Calculated properties

- Sn₂InBr₅ (#140): r2SCAN electronic permittivity by r2SCAN 5.51